We ran r²SCAN+rVV10 on Ta-substituted BaTiO₃ perovskite (2 Ta replacing Ti, 1 Ba vacancy, 8-f.u. cell) (lowest-energy arrangement identified, zero stress, space group Cm (No. 8)) (remark: not checked against measurements) and found that its effective number of neighbours coordinating tantalum is 5.9, its maximum displacement d_max of Ta from its ideal site is 0.08 Å, its mean bond distance around Ti is 1.947 Å, its d_min of Ti bonds is 1.817 Å, its effective number of neighbours coordinating titanium is 5.1 and its maximum displacement d_max of Ti from its ideal site is 0.27 Å.
When the P21/c monoclinic phase of Hf₀.₅Zr₀.₅O₂ with Y dopants on 6.25% of cation sites and Ta co-dopants on 6.25% (polar-phase (001) in-plane lattice, ε_∥ = -2%, this phase in its lowest-energy epitaxial orientation, single quasirandom Hf₁₄Zr₁₄Y₂Ta₂O₆₄ supercell) is calculated with r²SCAN+rVV10, the effective number of nearest neighbors of Ta is 6.5, the mean bond length around Ta is 2.028 Å, the effective number of nearest neighbors of O is 3.4 and the mean bond length around O is 2.113 Å.
When (Ta, N) co-doped rutile TiO₂ with 1 Ta replacing Ti and 1 N replacing O in 8 formula units (lowest-energy arrangement identified, zero stress, space group Cm (No. 8)) is calculated with r²SCAN+rVV10 (remark: not checked against measurements), the effective number of neighbours coordinating tantalum is 6, the maximum displacement d_max of Ta from its ideal site is 0.03 Å, the maximum displacement d_max of O from its ideal site is 0.05 Å and the maximum displacement d_max of N from its ideal site is 0.01 Å.
When tetragonal (P42/nmc) Hf0.5Zr0.5O2 with Lu on 3.12% of the cation sites and Ta on 3.12% of the cation sites (stress-free, one quasi-random Hf15Zr15LuTaO64 cell) is calculated with r²SCAN+rVV10, the effective number of nearest neighbors of Ta is 4.5, the mean bond length around Ta is 1.945 Å, the effective number of nearest neighbors of O is 3.3 and the mean bond length around O is 2.142 Å.
When rutile TiO2 with 4 In for Ti and 4 Ta for Ti in 8 formula units (lowest arrangement found, stress-free, space group P-421m) is calculated with r²SCAN+rVV10 (remark: not checked against measurements), the effective number of neighbours coordinating tantalum is 5.9, the maximum displacement d_max of Ta from its ideal site is 0.02 Å and the maximum displacement d_max of O from its ideal site is 0.16 Å.
When tetragonal (P42/nmc) Hf0.5Zr0.5O2 with In on 12.5% of the cation sites and Ta on 12.5% of the cation sites (stress-free, one quasi-random Hf12Zr12In4Ta4O64 cell) is calculated with r²SCAN+rVV10, the effective number of nearest neighbors of Ta is 5.6, the mean bond length around Ta is 1.996 Å, the effective number of nearest neighbors of O is 3.1 and the mean bond length around O is 2.114 Å.
When the P21/c monoclinic phase of Hf₀.₅Zr₀.₅O₂ with In dopants on 6.25% of cation sites and Ta co-dopants on 6.25% (fully relaxed, single Hf₁₄Zr₁₄In₂Ta₂O₆₄ SQS) is calculated with r²SCAN+rVV10, the effective number of nearest neighbors of Ta is 6.6, the mean bond length around Ta is 2.045 Å, the effective number of nearest neighbors of O is 3.4 and the mean bond length around O is 2.129 Å.
When polar orthorhombic (Pca21) ZrO2 with Ta on 3.12% of the cation sites and N on 1.56% of the anion sites (stress-free, one quasi-random Zr31TaO63N cell) is calculated with r²SCAN+rVV10, the effective number of nearest neighbors of Ta is 6.4, the mean bond length around Ta is 2.058 Å, the effective number of nearest neighbors of Zr is 6.7, the mean bond length around Zr is 2.147 Å, the effective number of nearest neighbors of O is 3.4 and the mean bond length around O is 2.143 Å.
When yttrium- and tantalum-codoped Hf₀.₅Zr₀.₅O₂, space group Pbcn (No. 60), cation-site fractions 3.12% Y and 3.12% Ta (fully relaxed, single Hf₁₅Zr₁₅YTaO₆₄ SQS) is calculated with r²SCAN+rVV10, the effective number of nearest neighbors of Ta is 5.7, the mean bond length around Ta is 1.988 Å, the effective number of nearest neighbors of O is 2.9 and the mean bond length around O is 2.086 Å.